{"formula": "bare RuAl(110)", "case": "C atom (bonded to 2 H and C, and to 2 Ru of the surface) of intact adsorbed C2H4, coverage 1.00 per nm²", "xc": "r2SCAN ΔSCF on r2SCAN+rVV10 geometries", "remark": "its lab check passed, but had no case like this", "core-level C 1s binding energy (from the Fermi level, calibrated to one measured line) [eV]": 284.46}